DFT results

Calculations on (11-20) surface of hexagonal close-packed ruthenium with one adsorbed aluminum atom per surface cell (surface unit cell of area 80 Å²) with r²SCAN + Boltzmann transport (remark: this method missed its lab check) yield a fraction of drift momentum lost in surface scattering, 1 - p (0 if specular) of 0.713, a Δρ·d per surface, thick-film limit, averaged over current directions of 5.49 μΩ cm nm, a Δρ·d per surface, thick-film limit, I ∥ [0001] of 2.80 μΩ cm nm, a Δρ·d per surface, thick-film limit, I ∥ [1-100] of 8.19 μΩ cm nm, an effective diffuse-scattering area per defect of 6.8 Å² and a defect contribution to resistivity times film thickness, relative to the clean surface and normalized to 1 defect/nm² of 0.52 μΩ cm nm.

Calculations on the gas-phase abstraction WO2Cl2 + SiH3 → WO2Cl + SiH3Cl with ωB97X-D3(BJ) yield an activation entropy ΔS‡ at 298 K and 1 bar for the doublet pathway from isolated reactants of -147.0 J/(mol K) and a ΔE_ZPE (doublet TS minus separated reactants) of 9.1 kJ mol⁻¹.

With harmonic transition-state theory on rev-vdW-DF2, we obtain for SiHI2_ad → SiHI_ad + I_ad on RhSi(011) (MnP-type, Si-terminated, axes b < a < c) (remark: this method missed its lab check on barriers) a log10(k1/s⁻¹), forward step, T = 200 °C of 12.4, a log10(k1/s⁻¹), forward step, T = 300 °C of 12.5, a log10(k1/s⁻¹), forward step, T = 400 °C of 12.5 and a log10 of the reverse rate coefficient in s⁻¹ per surface site at 300 °C, for unit coverages of the reacting species of 9.6.

With rev-vdW-DF2, we obtain for the band of the symmetric Si-B stretch of BH2 bonded to two Si (mixed with the motion of the slab's own bonds; one mode per cell) at the reacting site after the step B2H6(g) → BH3* + BH3(g) (at the two atoms of one dimer (bare Si and bare Si)) on otherwise H-covered Si(001)-2×1 (2.4 nm² cell) (remark: not checked against measurements; the product may have lower forms) an absolute IR intensity A per cell (E-field perpendicular to the surface) of 0.3 km/mol.

Calculations on the gas-phase dissociation Ge(OEt) → Ge + OEt with B2GP-PLYP-D3(BJ)//ωB97X-D3(BJ) (remark: not checked against measurements; an atom's spin-orbit lowering may be too small; a structure keeps a stray imaginary mode) yield a D_0 of 3.75 eV.

Calculations on the reaction Ir(EtCp)(cod)* + H* → Ir(cod)* + EtCpH* on Al/Ir-terminated IrAl(110) (EtCpH: 1-ethylcyclopentadiene, cod: 1,5-cyclooctadiene) with optB88-vdW//rev-vdW-DF2 (remark: this method puts whole depositions too far uphill) yield a surface reaction energy ΔE, each adsorbate in its own cell of -1.85 eV.

With one-shot HSE06 on r²SCAN+rVV10 orbitals and geometries, we obtain for an isolated slab with 6 metal-atom layers built from bulk P42/nmc ZrO2 in the (101) orientation (indexed on a 3.6 × 3.6 × 5.2 Å cell, bare, doped with 1 Ge for Zr per 45 Å² cell, dopants in the middle layers) (remark: not checked against measurements; the k-mesh can miss a band edge) an ionization energy of the surface with the higher vacuum level of 7.91 eV, an ionization energy (IE) on the side with the lower vacuum energy of 7.88 eV, an E_vac − E_CBM at the surface with the higher vacuum level of 2.37 eV, an electron affinity (EA) on the lower-vacuum-level side of 2.34 eV and a theoretical Eg (counting any surface states) of 5.54 eV.

Calculations on gaseous ScCl3(SMe2) (name: trichloro(dimethyl sulfide)scandium) with PBE0-D3(BJ)//ωB97X-D3(BJ) (remark: not checked against measurements) yield a vertical IE of 10.27 eV, an adiabatic ionization energy of 9.34 eV, a vertical electron affinity (VEA) of 0.28 eV, an adiabatic electron affinity of 0.84 eV and a VDE of the anion of 1.40 eV.

With ωB97X-D3(BJ), we obtain for gaseous AlMe(NHMe) (name: methyl(methylamido)aluminium) a distance from central Al to ligand C of 1.973 Å, an Al–N distance of 1.781 Å and a C–Al–N angle of 117 deg.

Calculations on gaseous Ru(CO)4(SMe2)⁻ (doublet, in loosely held pieces, anion of: tetracarbonyl(dimethyl sulfide)ruthenium) with ωB97X-D3(BJ) yield a zero-point vibrational energy of 2.949 eV.

Calculations on the reaction Si-O + H2O → Si-OH + H-O of one molecule with one Si-O bond in amorphous Si36O75H6 cell representing SiO2 with one OH per six silicon atoms (for cleavage of one 1.64 Å bond selected for a low transition-state energy, where the attacked Si has 4 O neighbors and the departing O has 2 Si neighbors, with an Si–O–Si angle of 120°) with r²SCAN+rVV10 (remark: not checked against measurements; the glass is a bond-switching model) yield an initial-state energy (molecule next to the bond) referenced to the free gas and the bare glass of -0.58 eV.

With rev-vdW-DF2, we obtain for GaEt3 adsorbed on bare Pt(111) (molecular adsorption, coverage 0.94 nm⁻²) (remark: at best metastable, as a reacted form is lower in r2SCAN+rVV10) a shortest bond length between an Ga atom of the adsorbate and an Pt atom of the surface of 2.76 Å.